Simulation summary

When interstitial Fe in C (space group Fd-3m) (charge +2, no free-carrier scattering, 1e20 defects/cm³) is calculated with r²SCAN + T-matrix and Boltzmann transport (remark: this method missed its lab check on dopants that give free carriers), the average phonon-defect scattering rate at 4 THz is 13 ns⁻¹, the average phonon-defect scattering rate at 6 THz is 780 ns⁻¹, the average phonon-defect scattering rate at 8 THz is 200 ns⁻¹, the average phonon-defect scattering rate at 12 THz is 350 ns⁻¹, the average phonon-defect scattering rate at 16 THz is 220 ns⁻¹ and the average phonon-defect scattering rate at 24 THz is 190 ns⁻¹. We ran HSE06 (partly with r²SCAN force constants) + T-matrix and Boltzmann transport on Co substituting for Si in zinc-blende Ge0.5Si0.5 (space group F-43m) (ordered model, neutral, 1 unpaired electron, 1e20 defects/cm³) (remark: the same calculation in r2SCAN missed its lab check; leaves out scattering by the defect's spin or reorientation; rough, as its electronic state depends on the k-points; the real, disordered material conducts heat much less well) and found that its average phonon-defect scattering rate at 0.5 THz is 0.18 ns⁻¹, its average phonon-defect scattering rate at 1 THz is 4.4 ns⁻¹, its average phonon-defect scattering rate at 1.5 THz is 70 ns⁻¹, its average phonon-defect scattering rate at 2 THz is 230 ns⁻¹, its average phonon-defect scattering rate at 3 THz is 110 ns⁻¹ and its average phonon-defect scattering rate at 4 THz is 86 ns⁻¹. We ran PBEsol (partly with r²SCAN force constants) + T-matrix and Boltzmann transport on Rh substituting for Zn in ZnO (neutral, 3 unpaired electrons, 1e20 defects/cm³) (remark: the same calculation in r2SCAN missed its lab check; leaves out scattering by the defect's spin or reorientation) and found that its average phonon-defect scattering rate at 1.5 THz is 140 ns⁻¹, its average phonon-defect scattering rate at 2 THz is 27 ns⁻¹, its average phonon-defect scattering rate at 3 THz is 41 ns⁻¹ and its average phonon-defect scattering rate at 4 THz is 43 ns⁻¹. When Mg substituting for Zr in monoclinic ZrO2 (space group P2_1/c) (charge -2, no free-carrier scattering, 1e20 defects/cm³) is calculated with HSE06 (partly with r²SCAN force constants) + T-matrix and Boltzmann transport (remark: the same calculation in r2SCAN missed its lab check on dopants that give free carriers; the defect's scattering is probably a little low; the host's anharmonic force constants fit less well than usual), the average phonon-defect scattering rate at 4 THz is 77 ns⁻¹. When Cu substituting for Ga in alpha-Ga2O3 (neutral, 2 unpaired electrons, 1e20 defects/cm³) is calculated with r²SCAN + T-matrix and Boltzmann transport (remark: this method missed its lab check; leaves out scattering by the defect's spin or reorientation), the average phonon-defect scattering rate at 1.5 THz is 0.093 ns⁻¹, the average phonon-defect scattering rate at 2 THz is 0.33 ns⁻¹, the average phonon-defect scattering rate at 3 THz is 2.2 ns⁻¹, the average phonon-defect scattering rate at 4 THz is 12 ns⁻¹, the average phonon-defect scattering rate at 6 THz is 16 ns⁻¹ and the average phonon-defect scattering rate at 8 THz is 10 ns⁻¹. We ran HSE06 (partly with r²SCAN force constants) + T-matrix and Boltzmann transport on Ga substituting for Si in β-Si3N4 (neutral, 1 unpaired electron, 1e20 defects/cm³) (remark: the same calculation in r2SCAN missed its lab check; leaves out scattering by the defect's spin or reorientation; this method makes the pure crystal's conductivity far too high) and found that its average phonon-defect scattering rate at 2 THz is 1.3 ns⁻¹, its average phonon-defect scattering rate at 3 THz is 22 ns⁻¹, its average phonon-defect scattering rate at 4 THz is 77 ns⁻¹, its average phonon-defect scattering rate at 6 THz is 230 ns⁻¹, its average phonon-defect scattering rate at 8 THz is 180 ns⁻¹ and its average phonon-defect scattering rate at 12 THz is 150 ns⁻¹. We ran HSE06 (partly with r²SCAN force constants) + T-matrix and Boltzmann transport on Fe substituting for Zn in rhombohedral ZnInGaO4 (space group R3m) (ordered model, charge +1, 5 unpaired electrons, no free-carrier scattering, 1e20 defects/cm³) (remark: the same calculation in r2SCAN missed its lab check on dopants that give free carriers; the defect's scattering is probably a little low; leaves out scattering by the defect's spin or reorientation; the real, disordered material conducts heat much less well) and found that its average phonon-defect scattering rate at 0.5 THz is 0.0023 ns⁻¹, its average phonon-defect scattering rate at 1.5 THz is 0.40 ns⁻¹ and its average phonon-defect scattering rate at 2 THz is 1.5 ns⁻¹. We ran r²SCAN + T-matrix and Boltzmann transport on Zn substituting for In in c-In2O3 (C2-symmetric In site, neutral, 1 unpaired electron, 1e20 defects/cm³) (remark: this method missed its lab check; leaves out scattering by the defect's spin or reorientation; the change in the bonds probably reaches beyond the atoms calculated; sensitive to a small gap between the defect's levels) and found that its average phonon-defect scattering rate at 0.5 THz is 0.033 ns⁻¹, its average phonon-defect scattering rate at 1 THz is 0.46 ns⁻¹, its average phonon-defect scattering rate at 1.5 THz is 2.1 ns⁻¹, its average phonon-defect scattering rate at 2 THz is 6.3 ns⁻¹, its average phonon-defect scattering rate at 3 THz is 29 ns⁻¹ and its average phonon-defect scattering rate at 4 THz is 39 ns⁻¹.